Simulation summary

Formula, Space group, Case, Theory, Remark, Result
CuAu-I ordered InGaAs₂, P4̄m2, "C–C defect pair (C_As–C_As), atomically ordered alloy, global-minimum geometry for each charge state q", HSE06, the pair may not be bound; not checked against measurements, transition level above the valence band top at a hydrostatic volume change of -1.5% (+2/-2) 0.396 eV; transition level above the valence band top at -2% biaxial strain in the (001) plane (+2/-2) 0.292 eV; transition level above the valence band top at -1% strain under uniaxial stress along [100] of the tetragonal cell in the most favourable orientation (+2/-2) 0.394 eV; transition level above the valence band top at +1% strain under uniaxial stress along [100] of the tetragonal cell in the most favourable orientation (+2/-2) 0.490 eV
β-Ga₂O₃, C2/m, "Zn–Hf defect pair (Zn_Ga–Hf_Ga), ground-state structure at each charge state q", HSE06, the supercell may bias an open shell's anisotropy; its two charges lie on unlike sites or axes; not checked against measurements, transition level above the valence band top at a hydrostatic volume change of -1.5% (+1/0) 0.595 eV; transition level above the valence band top at a hydrostatic volume change of +1.5% (+1/0) 0.601 eV; transition level above the valence band top at -2% biaxial strain in the (001) plane (+1/0) 0.495 eV; transition level above the valence band top at +2% biaxial strain in the (001) plane (+1/0) 0.625 eV; transition level above the valence band top at -1% strain under uniaxial stress along [100] (+1/0) 0.563 eV; transition level above the valence band top at +1% strain under uniaxial stress along [100] (+1/0) 0.632 eV
4H-SiC, -, "Be–B defect pair (Be_Si–B_Si), ground-state structure at each charge state q", HSE06, the pair may not be bound; not checked against measurements, transition level above the valence band top at a hydrostatic volume change of -1.5% (-1/-2) 1.261 eV; transition level above the valence band top at a hydrostatic volume change of +1.5% (-1/-2) 1.270 eV; transition level above the valence band top at -2% biaxial strain in the (001) plane (-1/-2) 1.217 eV; transition level above the valence band top at +2% biaxial strain in the (001) plane (-1/-2) 1.152 eV; transition level above the valence band top at -1% strain under uniaxial stress along [100] in the most favourable orientation (-1/-2) 1.234 eV; transition level above the valence band top at +1% strain under uniaxial stress along [100] in the most favourable orientation (-1/-2) 1.253 eV
fluorite CaF₂, -, "vacancy–O defect pair (Vac_F–O_F), ground-state structure at each charge state q", HSE06, the supercell may bias an open shell's anisotropy; not checked against measurements, transition level above the valence band top at a hydrostatic volume change of -1.5% (0/-1) 8.270 eV; transition level above the valence band top at a hydrostatic volume change of +1.5% (0/-1) 8.190 eV; transition level above the valence band top at -2% biaxial strain in the (001) plane in the most favourable orientation (0/-1) 8.259 eV; transition level above the valence band top at +2% biaxial strain in the (001) plane in the most favourable orientation (0/-1) 8.054 eV; transition level above the valence band top at -1% strain under uniaxial stress along [110] in the most favourable orientation (0/-1) 8.234 eV; transition level above the valence band top at +1% strain under uniaxial stress along [110] in the most favourable orientation (0/-1) 8.206 eV
monoclinic HfO2, P21/c, "In on Hf's site next to interstitial H, in its lowest form at each charge", HSE06, the supercell may bias an open shell's anisotropy; not checked against measurements, transition level above the valence band top at a hydrostatic volume change of -1.5% (+1/0) 0.390 eV; transition level above the valence band top at a hydrostatic volume change of +1.5% (+1/0) 0.419 eV; transition level above the valence band top at -2% biaxial strain in the (001) plane (+1/0) 0.436 eV; transition level above the valence band top at +2% biaxial strain in the (001) plane (+1/0) 0.430 eV; transition level above the valence band top at -1% strain under uniaxial stress along [100] (+1/0) 0.420 eV; transition level above the valence band top at +1% strain under uniaxial stress along [100] (+1/0) 0.388 eV
HfZrO₄, Pc, "W–C defect pair (W_Hf–C_O), atomically ordered alloy, global-minimum geometry for each charge state q", HSE06, the supercell may bias an open shell's anisotropy; its two charges lie on unlike sites or axes; not checked against measurements, transition level above the valence band top at a hydrostatic volume change of -1.5% (-1/-2) 4.923 eV; transition level above the valence band top at a hydrostatic volume change of +1.5% (-1/-2) 4.795 eV; transition level above the valence band top at -2% biaxial strain in the (001) plane (-1/-2) 4.904 eV; transition level above the valence band top at +2% biaxial strain in the (001) plane (-1/-2) 4.761 eV; transition level above the valence band top at -1% strain under uniaxial stress along [100] (-1/-2) 4.853 eV; transition level above the valence band top at +1% strain under uniaxial stress along [100] (-1/-2) 4.855 eV